Simulation summary

At the PBE level, the B_C defect in rhombohedral ZrNbCN [R3m] (B doping level: 14.3%) shows a density of states within about 0.4 eV of the Fermi energy of 0.325 states/eV per atom. At the PBEsol level, the Ag_Li defect in body-centered cubic lithium metal (substitution level 1/54) shows a density of states within about 0.4 eV of the Fermi energy of 0.480 states/eV per atom. According to PBE, the Ag_Li defect in tetragonal LiTi₂O₄ [I4₁/amd] (substitution level 1/4) has a density of states within about 0.4 eV of the Fermi energy of 0.366 states/eV per atom. At the PBEsol level, orthorhombic NbTaTi₂Si₄ [Pmmm] shows a density of states within about 0.4 eV of the Fermi energy of 0.512 states/eV per atom. According to PBEsol, hexagonal ThIrCd [P-62m] has a density of states within about 0.4 eV of the Fermi energy of 0.705 states/eV per atom. At the r2SCAN level, the Ge_C⁰ defect in rhombohedral Ge₃C [R3m] (28 atoms/cell) shows a density of states within about 0.4 eV of the Fermi energy of 0.096 states/eV per atom. At the PBEsol level, the Yᵢ⁰ defect in cubic yttrium hexaboride (YB₆) [Pm-3m] (28 atoms/cell) shows a density of states within about 0.4 eV of the Fermi energy of 0.171 states/eV per atom. According to PBEsol, the Sr_Th defect (14-fold site) in tetragonal Th₃Al₂ [P4/mbm] (substitution level 1/18) (remark: doubtful: the cell's symmetry or starting geometry may have kept it from a lower structure) has a density of states within about 0.4 eV of the Fermi energy of 1.063 states/eV per atom. According to r2SCAN, rhombohedral GaAlNAs [R3m] has a density of states within about 0.4 eV of the Fermi energy of 0.125 states/eV per atom. According to SCAN, a sheet of NbSnPtSe2S4 (remark: doubtful) has a density of states within about 0.4 eV of the Fermi energy of 0.354 states/eV per atom. At the PBE level, the B_C⁰ defect (site 1 of 3) in orthorhombic LiBC₅ [Amm2] (28 atoms/cell) shows a density of states within about 0.4 eV of the Fermi energy of 0.075 states/eV per atom. According to r2SCAN, the Hg_Au defect in trigonal InAuSb₂ [P3m1] (substitution level 1/9) has a density of states within about 0.4 eV of the Fermi energy of 0.547 states/eV per atom. According to SCAN, the Sc_Hf defect in tetragonal hafnium monocarbide (HfC) [I4/mmm] (+0.5% equibiaxial strain parallel to (001), Sc doping level 25%) has a density of states within about 0.4 eV of the Fermi energy of 0.260 states/eV per atom. At the PBE+D3(BJ) level, trigonal Hf₂SSeTe₂ [P3m1] shows a density of states within about 0.4 eV of the Fermi energy of 0.206 states/eV per atom. At the r²SCAN+rVV10 level, the Hᵢ⁰ defect in tetragonal Nb₅Te₄ [I4/m] (27 atoms/cell) shows a density of states within about 0.4 eV of the Fermi energy of 0.561 states/eV per atom. At the PBE level, hexagonal TiCo₆Si₂Ge₄ [P-6m2] shows a density of states within about 0.4 eV of the Fermi energy of 0.778 states/eV per atom and a TiCo₆Ge₆–TiCo₆Si₆ mixing energy (P6/mmm endmembers as reference) of 1.067 meV atom⁻¹. According to r2SCAN, the Tlᵢ⁰ defect in tetragonal PtTl₂ [I4/mcm] (24 atoms/cell) has a density of states within about 0.4 eV of the Fermi energy of 0.409 states/eV per atom. According to r²SCAN+D3(BJ), the As_S defect (next to 1 Mo and 2 W) in orthorhombic WMo₂VS₈ [Pmm2] (As doping level: 12.5%) (remark: doubtful) has a density of states within about 0.4 eV of the Fermi energy of 0.459 states/eV per atom. At the PBEsol level, the S_Te defect (next to 1 Te) in monoclinic BaThTe₄ [C2/m] (substitution level 1/24) shows a density of states within about 0.4 eV of the Fermi energy of 0.196 states/eV per atom. At the PBE level, the Ta_Nb defect (next to 1 C and 5 N) in tetragonal Nb₃CN₂ [I4/mmm] (Ta doping level: 16.7%) (remark: doubtful) shows a density of states within about 0.4 eV of the Fermi energy of 0.459 states/eV per atom. According to LDA, trigonal PdTeSe [P3m1] has a density of states within about 0.4 eV of the Fermi energy of 0.409 states/eV per atom. According to PBE, the Zr_Sr defect in B2 SrCd (Zr doping level: 6.25%) has a density of states within about 0.4 eV of the Fermi energy of 0.766 states/eV per atom. According to LAK, orthorhombic TaRuO₄ [Pmmm] has a density of states within about 0.4 eV of the Fermi energy of 0.489 states/eV per atom. According to PBE, N substituting for C (next to 4 Si) in GeSi3C3Sn [P3m1] (16.7% N) has a density of states within about 0.4 eV of the Fermi energy of 0.171 states/eV per atom.